r2SCAN run on amorphous Ga2O3, Ga atom (bonded to 5 O; 3.25 Å from the defect) at interstitial H (charge -1; as H on metal; nearest metals Ga at 1.6 Å, Ga at 2.5 Å, Ga at 3.0 Å, Ga at 3.2 Å and Ga at 3.3 Å) (remark: not checked against measurements; a learned potential made the glass; usually not the lowest form at this charge; includes a lasting rearrangement of the glass; without the cell's charged background, about 0.2 eV higher per unit of positive charge; with the core hole its sign may differ) finished: initial-state Ga 1s binding-energy shift (relative to its element's mean in the defect-free film) = -0.23 eV, initial-state Ga 1s binding-energy shift (relative to the same atom without the defect) = -0.24 eV
r2SCAN run on polar Pca2₁ phase of HfO2 with 6.25 cat.% Mg and compensating vacancies on 3.12% of O sites, (111) thin film, in-plane biaxial strain -2%, one Hf30Mg2O62 quasirandom supercell, homogeneous ferroelectric switching along the Pbcm path in which O²⁻ penetrates the cation planes (remark: not checked against measurements) finished: switching barrier = 163.8 meV per formula unit, energy of the reversed state relative to the start, with the dopants left in place = 10.9 meV per formula unit, spontaneous polarization (half the charge switched along c) = 69.2 μC/cm²